{"compound": "TiAlN2", "space_group": "I41/amd, no. 141", "system": "interstitial He diffusion, in the fastest direction, along [001], under 1 bar of He, as if the solution stayed dilute and no compound formed", "method": "PBEsol + harmonic transition-state theory on rescaled r2SCAN geometries and vibrations", "remark": "not checked against measurements", "log10 of the permeability in atoms/(m s) (100 °C)": -57.1, "log10 of the permeability in atoms/(m s) (400 °C)": -24.6, "log10 of the permeability in atoms/(m s) (800 °C)": -9.5}
{"compound": "a-In-Ga-O (cation ratio In:Ga = 2:1)", "system": "O atom (of a hydroxyl; neighbours Ga at 1.95 Å (which has 4 O), In at 2.33 Å (6 O), In at 2.34 Å (6 O); H at 0.978 Å; 0.98 Å from the defect) at an O vacancy holding two H (charge +2; as one H on metal and a hydroxyl; the missing O was bonded to 4 In; nearest metals In at 2.1 Å, In at 2.2 Å, In at 2.5 Å, In at 2.6 Å and Ga at 3.6 Å)", "method": "r2SCAN ΔSCF", "remark": "a learned potential made the glass; without the cell's charged background, about 0.2 eV higher per unit of positive charge", "core-level O 1s binding-energy shift (relative to its element's mean in the defect-free film) [eV]": 1.89}
{"compound": "wurtzite GaN", "space_group": "P63mc", "system": "Be on Ga's site, charge 0, spin 1/2, about C3v symmetry, nucleus: Ga with 4 N at 1.93 to 1.95 Å, 1.94 Å from the atom with the most spin, mean of 3 alike", "method": "DD-PBE0 on HSE06 geometries", "remark": "the isotropic part lacks core polarization", "isotropic ⁶⁹Ga hyperfine coupling a [MHz]": -91.6, "axial ⁶⁹Ga hyperfine coupling b (A∥ = a + 2b) [MHz]": -0.78}
{"compound": "fluorinated bixbyite Y2O3(111), with 3.1 bridging F per nm²", "system": "etch step *YF2 + *O + HF(g) + HF(g) → *YF2-F + *O-H + HF(g) (HF splitting its H-F bond over YF2 and O, with a second HF as the proton's relay), 1.94 nm² cell", "method": "HSE06-D3(BJ)//r2SCAN+rVV10", "remark": "not checked against measurements", "reaction energy (from the separated reactants to the separated products) [eV]": -1.59, "reaction energy (from the separated reactants to the separated products, at the best site found) [eV]": -1.59}
{"compound": "the aqueous oxidation of the Ge-Si bond of GeH2F-SiH3 (a cluster model of SiGe) by HO2⁻", "system": "3 further explicit waters, etchant at 1 mol/L, multistep oxidation", "method": "LC-ωPBE-D3(BJ)/SMD//B3LYP-D4", "remark": "this method missed its lab check; no saddle was found, so a constrained structure stands in for it", "Gibbs energy of the third transition state relative to the separated reactants (Ge-Si breaks, 25 °C) [kJ/mol]": 24.1}
{"compound": "ordered Hf0.5Zr0.5O2", "space_group": "Pc, no. 7", "system": "Ga_Hf-H_i, an ordered alloy, in its lowest form at each charge", "method": "DD-r2SCAN", "remark": "not checked against measurements", "relaxation volume (charge -2, Fermi level at the valence band top) [Å³]": 3.1, "relaxation volume (charge -2, Fermi level at the conduction band bottom) [Å³]": -1.2, "slope of the formation energy with tensile biaxial strain in the (001) plane (charge -2, Fermi level at the valence band top) [meV/%]": -45, "slope of the formation energy with tensile strain under uniaxial stress along [100] (charge -2, Fermi level at the valence band top) [meV/%]": 36}
{"compound": "P21/c HfO2 with 3.12% of the cations replaced by Ca and 3.12% by W", "system": "stress-free, one quasi-random Hf30CaWO64 cell", "method": "DFT-r2SCAN", "remark": "not checked against measurements", "shortest edge of the pseudocubic cell [Å]": 5.119, "middle edge of the pseudocubic cell [Å]": 5.185, "longest edge of the pseudocubic cell [Å]": 5.295}
{"compound": "α-cristobalite SiO2(101) with 4.9 single silanols per nm²", "system": "reaction O-SiH2(OH)* + H2O → O-SiH(OH)2* + H2 (co-reactant's ligand exchange; following O-H* + SiH2(NEt2)2 → O-SiH2(NEt2)* + HNEt2 and then O-SiH2(NEt2)* + H2O → O-SiH2(OH)* + HNEt2; the grafted Si is bonded to one O of the surface), 1.63 nm² cell", "method": "transition-state theory on RPBE//r2SCAN+rVV10", "remark": "r2SCAN+rVV10 missed its lab check on barriers; a higher saddle may lie on the way", "log10 of the rate constant of crossing the barrier in s⁻¹ (from the adsorbed state, 300 °C)": -2.6, "log10 of the rate constant of crossing the barrier in s⁻¹ (from the adsorbed state, 400 °C)": -0.7}
{"compound": "amorphous phase of TiSi2O6", "system": "one H2O molecule", "method": "transition-state theory on PBE0-D3(BJ) on r2SCAN+rVV10 geometries", "remark": "not checked against measurements; a learned potential made the glass; uncertain by an order of magnitude or more; a real film may be far more permeable; in some cells one of the path's saddles is unconfirmed, so the barrier may be too low, or a lower path may be missing", "log10 of the permeability in mol/(m s Pa) (dilute gas, 200 °C, median over 5 cells)": -18.7, "log10 of the permeability in mol/(m s Pa) (dilute gas, 400 °C, median over 5 cells)": -17.8, "log10 of the permeability in mol/(m s Pa) (dilute gas, 900 °C, median over 5 cells)": -16.8}
{"compound": "amorphous indium gallium zinc oxide with an atomic ratio of In:Ga:Zn = 4:1:1", "system": "In atom (neighbours O at 2.09, 2.10, 2.20 and 2.25 Å; H at 1.75 Å; nearest metal In at 3.18 Å; 1.75 Å from the defect) at an O vacancy holding one H (charge -1; as H on metal; the missing O was bonded to 4 In; nearest metals In at 1.6 Å, In at 2.0 Å, In at 2.3 Å, In at 2.7 Å and In at 3.8 Å)", "method": "LAK ΔSCF on r2SCAN geometries", "remark": "not checked against measurements; a learned potential made the glass; it may ionize in a larger cell; metals trap two of the electrons, and in HSE06 such forms are almost never as stable as charge +1; without the cell's charged background, about 0.2 eV higher per unit of positive charge", "core-level In 3d binding-energy shift (relative to its element's mean in the defect-free film) [eV]": 0.00}
{"compound": "amorphous indium gallium zinc oxide with an atomic ratio of In:Ga:Zn = 1:4:1", "system": "In atom (bonded to 6 O; to 5 O without the defect; 2.74 Å from the defect) at interstitial H (charge -1; as a hydroxyl; nearest metals Ga at 2.5 Å, Ga at 2.7 Å, In at 2.7 Å, In at 2.7 Å and Zn at 2.8 Å)", "method": "LAK on r2SCAN geometries", "remark": "such values missed their lab check, which had only other elements; a learned potential made the glass; metals trap two of the electrons, and in HSE06 such forms are almost never as stable as charge +1; includes a lasting rearrangement of the glass; the sign means little, as η is near 1", "quadrupole coupling C_Q of ¹¹⁵In [MHz]": -137}
{"compound": "Ta2AlC", "space_group": "P63/mmc, no. 194", "system": "Fe_C", "method": "DFT-r2SCAN", "magnetic moment of Fe [μB]": 0, "relaxation volume [Å³]": 14.6, "shortest Fe-Ta distance [Å]": 2.27}
{"compound": "substitutional Ni at the Al site of the Σ5 (310)[001] symmetric tilt grain boundary in CsCl-type IrAl", "system": "most stable site, one solute atom per 0.85 nm²", "method": "DFT-r2SCAN", "shortest Ni-Al distance from the solute [Å]": 2.30, "shortest Ni-Ir distance from the solute [Å]": 2.60, "Bader charge of the Ni solute [e]": -0.14, "Hirshfeld magnetic moment of the Ni solute [μB]": 0.50, "Voronoi volume of the Ni solute [Å³]": 14.3}
{"compound": "shorted capacitor of monoclinic (P21/c) Hf0.5Zr0.5O2 (001) between N-ended TiN(111) electrodes", "system": "8 cation planes thick, ordered alloy, clamped to the polar phase's lattice, twofold axis a along the polar phase's long axis, rock-salt TiN strained to fit the film, abrupt single-domain model", "method": "RPBE on r2SCAN+rVV10 geometries", "remark": "the same calculation in HSE06 missed its lab check; an electrode reconstructed", "electron barrier (mean of both interfaces) [eV]": 1.71, "hole barrier (mean of both interfaces) [eV]": 2.20}
{"compound": "a-In-Zn-O (cation ratio In:Zn = 1:1)", "system": "Zn atom (bonded to 4 O; 3.75 Å from the defect) at interstitial H (charge -1; as H on metal; nearest metals Zn at 1.6 Å, In at 1.9 Å, Zn at 2.2 Å, In at 3.2 Å and In at 3.2 Å)", "method": "HSE06 on r2SCAN geometries", "remark": "such values missed their lab check; a learned potential made the glass; usually not the lowest form at this charge", "quadrupole coupling C_Q of ⁶⁷Zn [MHz]": 36.0}
{"compound": "Ge-substituted AlAs (F-43m, 3.12% Ge occupancy on the As site, 6.8×10²⁰ cm⁻³)", "system": "periodic array of neutral dopants, at the undoped r2SCAN lattice, no spin-orbit coupling", "method": "HSE06 on r2SCAN geometries", "remark": "not checked against measurements", "spectral weight kept by the unfolded band (at the Fermi surface) [%]": 68, "share of the band on Ge (at the Fermi surface) [%]": 16, "share of the band on the replaced atom before doping (at the Fermi surface) [%]": 2.6}
{"compound": "gas-phase oxidative addition Rh(MeCp) + CH3CH2I → Rh(C2H5)(MeCp)I", "method": "ωB97M-V//ωB97X-D3(BJ)", "remark": "this method missed its lab check on transition metals' reaction enthalpies", "reaction enthalpy at 298 K [kJ/mol]": -252.2, "Gibbs energy of reaction at 100 °C and 1 bar [kJ/mol]": -176.3, "Gibbs energy of reaction at 200 °C and 1 bar [kJ/mol]": -155.6, "Gibbs energy of reaction at 300 °C and 1 bar [kJ/mol]": -134.9, "Gibbs energy of reaction at 400 °C and 1 bar [kJ/mol]": -114.4}
{"compound": "a Ge vacancy near the interface of SiO2 on Si0.5Ge0.5(001) strained to Si", "system": "9.1 Å into the Si0.5Ge0.5 from interface 2, at a site bonded to 2 Ge + 2 Si", "method": "DFT-r2SCAN", "remark": "one site in one model; not converged with the cell's size; the same calculation in HSE06 missed its lab check", "effective correlation energy U (charge 0) [eV]": 0.38}
{"compound": "rutile SnO2", "space_group": "P42/mnm, no. 136", "system": "Al_Sn-N_O, charge -1, spin 1/2, about C2v symmetry, nucleus: Al with 5 O at 1.92 to 1.97 Å and 1 N at 2.03 Å, part of the defect, 2.03 Å from the atom with the most spin", "method": "DFT-HSE06", "quadrupole coupling eQVzz/h of ²⁷Al [MHz]": 4.00, "field-gradient asymmetry η": 0.62, "net spin on the atom (in its Voronoi cell) [electrons]": -0.005, "net s spin on the atom (in its PAW sphere) [electrons]": -0.003, "net p spin on the atom (in its PAW sphere) [electrons]": -0.004, "net d spin on the atom (in its PAW sphere) [electrons]": -0.001}
{"compound": "reaction 2 NiCp2(g) + 3 Al(CH3)3(g) + 13/2 H2(g) → Ni2Al3(s) + 4 CpH(g) + 9 CH4(g)", "method": "CCSD(T) with measured sublimation enthalpies and rev-vdW-DF2's formation energy of the solid", "reaction enthalpy at 298 K [eV]": -8.62}
{"compound": "Ta(CH3)3(NH3)Cl2(ads) → Ta(CH3)3(NH2)Cl2(ads) + H(ads) on ε-TaN(10-11) (N termination)", "method": "optB88-vdW//rev-vdW-DF2", "remark": "this method puts whole depositions too far uphill; a bond is so stretched that an adsorbate may be little more than its pieces; a pose with a barely broken bond is lower", "reaction energy (each species adsorbed separately) [eV]": -0.55}
{"compound": "2H-AlN", "system": "Sc_Al-V_N, charge -1, spin 1, about Cs symmetry, nucleus: Al with 3 N at 1.91 to 1.93 Å, 2.82 Å from the atom with the most spin", "method": "PBEsol on HSE06 geometries", "quadrupole coupling eQVzz/h of ²⁷Al [MHz]": 3.82, "net spin on the atom (in its Voronoi cell) [electrons]": 0.235}
{"compound": "product complex of the gas-phase protolysis Hf(N(CH3)2)4 + (CH3)2NNH2 → Hf(CH3N(CH3)NH)(N(CH3)2)3 + HN(CH3)2", "system": "singlet", "method": "PBE0-D3(BJ)//ωB97X-D3(BJ)", "remark": "not checked against measurements", "enthalpy at 298 K relative to the separated reactants [kJ/mol]": -78.1}
{"compound": "monoclinic ZrO2", "space_group": "P21/c", "system": "Al on Zr's site next to N on O's site, charge +3, spin 1/2, on the O site with 3 Zr at a mean 2.09 Å, about C1 symmetry, nucleus: Al with 4 O at 1.81 to 1.89 Å and 1 N at 1.92 Å, part of the defect, 1.92 Å from the atom with the most spin", "method": "DFT-HSE06", "remark": "the isotropic part lacks core polarization", "isotropic ²⁷Al hyperfine coupling a [MHz]": 18.0, "axial ²⁷Al hyperfine coupling b (A∥ = a + 2b) [MHz]": 3.98}